r2SCAN run on O15SrV10 in Cmce, +3% axial strain along [010] at fixed cross-section (remark: doubtful) finished: σ_uniaxial (tensile > 0) = 12.81 GPa
r2SCAN run on Nb5Te4 in I4/m, +3% uniaxial strain along [001] finished: σ_uniaxial (tensile > 0) = 0.259 GPa
PBEsol run on HfScIr2 in P42/mmc, +2.4% uniaxial strain along [100] finished: σ_uniaxial (tensile > 0) = -0.057 GPa
PBEsol run on Bi2CuFS3 in P21/m, +1% axial strain in the [010] direction (remark: doubtful: the cells may differ in a second way, such as a distortion that only some of them made, so their differences needn't come from the stated change) finished: σ_uniaxial (tensile > 0) = -0.251 GPa